Calculated properties

The Al_Si-S_Si complex in Si (charge 0, spin 1/2, about Cs symmetry, nucleus: Si with 4 Si at 2.35 to 2.36 Å, 3.65 Å from the atom with the most spin, mean of 2 alike) was studied in PBEsol on HSE06 geometries (remark: the isotropic part lacks core polarization), where its isotropic ²⁹Si hyperfine coupling a equals -24.7 MHz and its axial ²⁹Si hyperfine coupling b (A∥ = a + 2b) equals -1.52 MHz.